Calculated properties

r2SCAN+SOC gives a chlorine dopant on a selenium site (site 3 of 3) in monoclinic ordered Cd₀.₄Hg₀.₆Se₀.₆Te₀.₄ in #8 (1 in 9) (remark: doubtful: it includes the strain energy of another functional's geometry) an energy of substitution of -0.29 eV.
r²SCAN gives the (010) surface of GaAl4PAs4 in Cm (6.0 Å film) a VBM depth below vacuum of 5.56 eV.
vdW-DF2 gives a sheet of SnTe in Pnma (1 layer) a VBM depth below vacuum of 4.86 eV.
HSE gives a titanium dopant on a tantalum site (8-fold site) in tetragonal TaMo intermetallic in #139 (1 in 16) a density of states within about 0.4 eV of the Fermi energy of 0.568 states/eV per atom.